Calculated properties

Calculations on ordered Sn0.5Ge0.5O2 (#14) (under biaxial strain of -0.8% in the (001) plane) with GGA-PBEsol yield a lowest zone-center optical phonon frequency (negative if imaginary) of 42.91 cm^-1.
With PET-MAD-S 1.6 (machine-learned potential), we obtain for NiSi (Pmmn) a lowest zone-center optical phonon frequency (negative if imaginary) of 181.5 cm^-1.
With PET-MAD-S 1.6 (machine-learned potential), we obtain for YScAlN3 (#156) a lowest zone-center optical phonon frequency (negative if imaginary) of 151.5 cm^-1.
With MACE-MPA-0 (machine-learned potential), we obtain for Nb2S5 (Pmm2) a lowest zone-center optical phonon frequency (negative if imaginary) of -71.36 cm^-1.
With PET-OMat-S (machine-learned potential), we obtain for CrFeGe (#189) (remark: doubtful: it relaxed to a cell whose proportions differ from the given one's by over 8%) a lowest zone-center optical phonon frequency (negative if imaginary) of 107.0 cm^-1.
With GGA-PBEsol, we obtain for Hg3SSe2 (#119) (cell parameters taken from Cd3SSe2) a lowest zone-center optical phonon frequency (negative if imaginary) of 15.95 cm^-1.
With DFT-LDA, we obtain for rock-salt AgCl (Fm-3m) (+1% biaxial strain in the (001) plane, other dimensions held) a lowest zone-center optical phonon frequency (negative if imaginary) of 116.6 cm^-1, an average electronic part of the relative permittivity of 5.779, a static refractive index n(0) averaged over directions of 2.404 and a refractive index difference n_e − n_o of 0.017. In experiments on unstrained AgCl (face centered cubic, Fm-3m), the refractive index is 2.07 (at 600 nm). In experiments on unstrained AgCl (rocksalt, Fm-3m), the electronic permittivity is 4.2.
Calculations on Ti2Al3 (#166) with PET-OMat-S (machine-learned potential) yield a lowest zone-center optical phonon frequency (negative if imaginary) of 47.37 cm^-1.
Calculations on rhombohedral Bi2Se3 (#166) with PET-OMAD-S+D3(BJ) (machine-learned potential) yield a lowest zone-center optical phonon frequency (negative if imaginary) of 45.81 cm^-1.
Calculations on GeSi3O8 (Immm) (+0.75% biaxial strain in the (001) plane) with GGA-PBEsol yield a lowest zone-center optical phonon frequency (negative if imaginary) of 206.4 cm^-1, an average electronic part of the relative permittivity of 3.694 and a static refractive index n(0) averaged over directions of 1.922.
With GGA-PBE, we obtain for Ca4PBiO (I4mm) (+1% biaxial strain in the (100) plane) a lowest zone-center optical phonon frequency (negative if imaginary) of 75.21 cm^-1.
With GGA-PBE, we obtain for LiHgP (F-43m) a lowest zone-center optical phonon frequency (negative if imaginary) of 141.0 cm^-1.
Calculations on Pt4GeSi3 (R3m) with MACE-MPA-0 (machine-learned potential) yield a lowest zone-center optical phonon frequency (negative if imaginary) of -66.65 cm^-1.
Calculations on Li2CdPb (Fm-3m) (on the lattice of Li2CdSb) with PET-MAD-S 1.6 (machine-learned potential) yield a lowest zone-center optical phonon frequency (negative if imaginary) of 67.00 cm^-1.
With GGA-PBEsol, we obtain for Na2Be2O3 (#14) (+2.25% shear deformation between [001] and [010]) a lowest zone-center optical phonon frequency (negative if imaginary) of 99.69 cm^-1.
Calculations on InGaPAs (#156) (under biaxial strain of +2.4% in the (0001) plane) with GFN1-xTB (tight binding) yield a lowest zone-center optical phonon frequency (negative if imaginary) of 41.85 cm^-1.
With AM05, we obtain for rock salt NaBr (#225) (under biaxial strain of -1.2% in the (001) plane) a lowest zone-center optical phonon frequency (negative if imaginary) of 117.1 cm^-1, an average electronic part of the relative permittivity of 2.859, a static refractive index n(0) averaged over directions of 1.691 and a refractive index difference n_e − n_o of 0.000. In the lab, unstrained NaBr (Fm-3m) shows a refractive index of 1.616 (at 2000 nm). In the lab, unstrained NaBr (NaCl structure, Fm-3m) shows an electronic permittivity of 2.62 (square of refractive index).
With AM05, we obtain for an atomically thin sheet of InSe (-0.5% equibiaxial in-plane strain) a lowest zone-center optical phonon frequency (negative if imaginary) of 36.24 cm^-1.
With GGA-PBEsol, we obtain for cubic BaTiO3 (#221) (-0.5% uniaxial strain parallel to [110]) a lowest zone-center optical phonon frequency (negative if imaginary) of -201.2 cm^-1.
With PET-MAD-S 1.6 (machine-learned potential), we obtain for Ti2TaNbRu4 (#47) a lowest zone-center optical phonon frequency (negative if imaginary) of 103.0 cm^-1.
With PET-OMat-S (machine-learned potential), we obtain for CaZrNi6B (#99) a lowest zone-center optical phonon frequency (negative if imaginary) of 106.0 cm^-1.
With MACE-MPA-0 (machine-learned potential), we obtain for Sr2SnZrO6 (#87) a lowest zone-center optical phonon frequency (negative if imaginary) of -80.47 cm^-1.
With r²SCAN, we obtain for cubic K3Sb (under 2 GPa) a lowest zone-center optical phonon frequency (negative if imaginary) of 79.20 cm^-1.
Calculations on ordered W0.5Mo0.5O3 (#103) (under biaxial strain of -2.4% in the (001) plane) with MACE-MPA-0 (machine-learned potential) yield a lowest zone-center optical phonon frequency (negative if imaginary) of -45.14 cm^-1.